DFT results

Q: What does r2SCAN-D4/SMD//B3LYP-D4 give for the aqueous cleavage of the Si-O bond of Si(CH3)(OH)2-OH (a cluster model of a low-k organosilicate) by HF (3 further explicit waters, etchant at 1 mol/L, associative path) (remark: this method missed its lab check; in ωB97M-V/SMD it lies below a neighboring minimum, so is no barrier from that side)?
A: The Gibbs free energy of TS2 (2 H transfers) relative to the separated reactants at 25 °C is 52.4 kJ/mol and the G(TS3, Si-O breaking) − ΣG(isolated reactants) at 25 °C is 28.2 kJ/mol.

Task: estimate the PBE0-D3(BJ)/SMD//B3LYP-D4 result for aqueous-phase scission of the molybdenum–oxygen bond in MoO₂(OH)-OMoO₂OH (a molecular model for MoO₃) by HBr (3 further explicit waters, etchant at 1 mol/L, its parts already together, a path on which the metal first binds the new group) (remark: this method missed its lab check; the vibrations don't confirm a saddle; includes the metal's uptake of water; the metal may hold too few waters; forms with a further bridge, which can be much lower, were left out).
Answer: Gibbs free energy change ΔG on going from the separated reactants to the second TS (Mo–O scission) at 25 °C 34.4 kJ/mol

Q: What does ωB97M-V/SMD//B3LYP-D4 give for rupture of the silicon–oxygen bond of the low-k organosilicate model compound Si(CH₃)(OH)₂-OH by H₃PO₄ in an aqueous medium (3 further explicit waters, etchant at 1 mol/L, associative path) (remark: this method missed its lab check; in ωB97M-V/SMD it lies below a neighboring minimum, so is no barrier from that side)?
A: The Gibbs free energy change ΔG on going from the separated reactants to the second TS (Si–O scission) at 25 °C is 56.8 kJ/mol.

Q: What does ωB97M-V/C-PCM//B3LYP-D4 give for the aqueous cleavage of the Si-O bond of Si(OH)3-OGa(OH)2(H2O) (a cluster model of a silicate of Ga) by H3PO4 (3 further explicit waters, etchant at 1 mol/L, associative path) (remark: this method missed its lab check; in ωB97M-V/SMD it lies below a neighboring minimum, so is no barrier from that side; includes the metal's uptake of water; the metal may hold too few waters; forms with a further bridge, which can be much lower, were left out)?
A: The Gibbs free energy change ΔG on going from the separated reactants to the second TS (Si–O scission) at 25 °C is 32.7 kJ/mol.

Q: What does DLPNO-CCSD(T)/CBS//B3LYP-D4 plus ωB97M-V/SMD solvation give for aqueous-phase Si–N bond cleavage by H2O in the silicon nitride model cluster Si(NH₂)₂(OH)-NHSiH₃ (3 further explicit waters, in pure water, associative path) (remark: this method missed its lab check; in ωB97M-V/SMD it lies below a neighboring minimum, so is no barrier from that side)?
A: The Gibbs free energy of TS2 (2 H transfers) relative to the separated reactants at 25 °C is 62.7 kJ/mol and the Gibbs free energy of the fourth transition state (H transfer) relative to the separated reactants at 25 °C is 34.8 kJ/mol.

Q: What does LC-ωPBE-D3(BJ)/SMD//B3LYP-D4 give for Si–O bond cleavage in Si(OSiH₃)(OH)₂-OSiH₃ (SiO₂ cluster model) by HF with acetic acid in aqueous solution (3 further explicit waters, etchant at 1 mol/L, its parts already together, associative path) (remark: this method missed its lab check; in ωB97M-V/SMD it lies below a neighboring minimum, so is no barrier from that side)?
A: The TS2 free energy referenced to the free reactants (H-transfer step, T = 25 °C) is 36.9 kJ/mol and the G(TS3, Si-O breaking) − ΣG(isolated reactants) at 25 °C is 39.0 kJ/mol.

Q: What does PBE0-D3(BJ)/SMD//B3LYP-D4 give for the aqueous cleavage of the Si-C bond of Si(OH)3-C(SiH3)3 (a cluster model of SiC or SiCO) by HF (3 further explicit waters, etchant at 1 mol/L, associative path) (remark: this method missed its lab check; no saddle was found, so a constrained structure stands in for it)?
A: The Gibbs energy of the second transition state relative to the separated reactants (Si-C breaks, 25 °C) is 101.8 kJ/mol.

Q: What does LC-ωPBE-D3(BJ)/SMD//B3LYP-D4 give for the aqueous cleavage of the Si-O bond of Si(OH)2-O in the ring Si(OH)2O(SiH2O)4 (a cluster model of SiO2) by water (3 further explicit waters, in pure water, associative path) (remark: this method missed its lab check; in ωB97M-V/SMD it lies below a neighboring minimum, so is no barrier from that side)?
A: The Gibbs free energy of TS2 (2 H transfers) relative to the separated reactants at 25 °C is 72.3 kJ/mol, the ΔG‡ for H transfer via TS3 measured from the separated reactants at 25 °C is 70.7 kJ/mol and the Gibbs free energy of the fourth transition state (Si-O bond cleavage) relative to the separated reactants at 25 °C is 71.4 kJ/mol.

Task: estimate the ωB97M-V/C-PCM//B3LYP-D4 result for the aqueous cleavage of the Si-O bond of Si(CH3)2F-OSiH3 (a cluster model of a low-k organosilicate) by water (3 further explicit waters, in pure water, associative path) (remark: this method missed its lab check; in ωB97M-V/SMD it lies below a neighboring minimum, so is no barrier from that side).
Answer: ΔG‡ of the second TS (Si–O scission with H transfer, 25 °C) measured from the separated reactants 97.2 kJ/mol

Task: estimate the ωB97M-V/C-PCM//B3LYP-D4 result for aqueous-phase scission of the germanium–oxygen bond in GeH₂(SiH₃)-OH (a molecular model for SiGe) by HCl (3 further explicit waters, etchant at 1 mol/L, its parts already together, associative path) (remark: this method missed its lab check; no saddle was found, so a constrained structure stands in for it; in ωB97M-V/SMD it lies below a neighboring minimum, so is no barrier from that side).
Answer: Gibbs free energy change ΔG on going from the separated reactants to the second TS (Ge–O scission) at 25 °C -8.3 kJ/mol

Q: What does LC-ωPBE-D3(BJ)/SMD//B3LYP-D4 give for Ga–O bond cleavage by HCl in the gallium silicate cluster model Ga(OH)₂(H₂O)-OSi(OH)₃ in aqueous solution (3 further explicit waters, etchant at 1 mol/L, its parts already together, a path on which the metal first binds the new group) (remark: this method missed its lab check; in ωB97M-V/SMD it lies below a neighboring minimum, so is no barrier from that side; includes the metal's uptake of water; the metal may hold too few waters; forms with a further bridge, which can be much lower, were left out)?
A: The TS2 free energy referenced to the free reactants (H-transfer step, T = 25 °C) is -28.6 kJ/mol.

Task: estimate the ωB97M-V/C-PCM//B3LYP-D4 result for the aqueous cleavage of the Si-O bond of Si(OH)2-O in the ring Si(OH)2O(Si(OH)2O) (a cluster model of strained SiO2) by water (helped by H3PO4) (3 further explicit waters, etchant at 1 mol/L, associative path) (remark: this method missed its lab check; in ωB97M-V/SMD it lies below a neighboring minimum, so is no barrier from that side).
Answer: TS2 free energy referenced to the free reactants (H-transfer step, T = 25 °C) 31.8 kJ/mol and free energy of the third transition state (Si-O bond breaking with hydrogen transfer) with respect to the isolated reactants at 25 °C 15.3 kJ/mol